Calculated properties

compound	space group	system	theory	remark	result
BaCuGaGe2	I-4m2	-	rev-vdW-DF2	doubtful: it includes the strain energy of another functional's geometry	formation energy -0.35 eV/atom
RbNa2As	Fm-3m	-	PET-MAD-S 1.6 (machine-learned potential)	-	lowest optical phonon at the zone centre (negative if imaginary) 86.22 cm⁻¹
Mg2PbSiSb4	I-4	ε_biax = -0.8% in the (001) plane	DFT (r2SCAN)	-	volume 33.0 Å³/atom
MgYAg2Si2	P-3m1	-	MS-PBEl	doubtful: it includes the strain energy of another functional's geometry	formation energy -0.34 eV/atom
HfPd2Au	Fmmm	-	DFT (r2SCAN)	-	volume 16.5 Å³/atom
BaSr5Se3Te3	Cm	-	DFT (r2SCAN)	-	density 4.701 g/cm³; mean distance to the nearest neighbour 3.198 Å; lattice constant a 8.018 Å; lattice constant b 13.89 Å; lattice constant c 8.042 Å; β of the conventional cell 109.4 °
TiIrGeSi	P4mm	-	DFT (PBEsol)	-	resistivity times mean free path, ρλ (along c) 12.73 10⁻¹⁶ Ω m²
Pb2SnS3	Immm	ε_biax = +1.5% in the (010) plane	BLYP	-	theoretical smallest direct gap 0.493 eV